WMo3S2Te6 in Pmm2, neutral S-on-Te antisite (site 2 of 3), 24-atom cell
functional: r2SCAN+rVV10
average displacement of first-nearest-neighbor atoms away from the defect site: -0.088 Å
largest displacement of a host atom: 0.096 Å

Sr2VNbO6 in C2/m, La substituting for Sr, 1 in 6
functional: DFT-PBEsol
cell parameter a: 9.610 Å
b lattice parameter: 5.546 Å
lattice parameter c: 5.574 Å
average nearest-neighbor distance at the 12-coordinate dopant site: 2.746 Å
per-atom volume change ΔV/V<sub>0</sub>: 0.601 %

Hf<sub>2</sub>WTiO<sub>8</sub> in Cmm2
functional: DFT-PBEsol
incompressibility: 232 GPa

Y<sub>6</sub>BS<sub>5</sub> in C2/m
functional: DFT-PBEsol
incompressibility: 96 GPa

CuAu<sub>11</sub>Si<sub>2</sub> in Cm, distant pair
functional: DFT (r2SCAN)
shortest Cu···Cu pair distance d<sub>min</sub>: 5.061 Å

AuCu<sub>2</sub> (110) in I4/mmm, 4.3 Å thin film
functional: HISS+SOC
calculated bandgap: 0.0 eV

Ba<sub>2</sub>IrNiZn<sub>6</sub> (11-20) in R-3m, 9.9 Å thin film
functional: DFT (r2SCAN)
vacuum work function: 3.3 eV

SrY2Ni4Ga2 in C2/m, (001) surface, 7.8 Å film
functional: DFT (LDA)
vacuum work function: 3.3 eV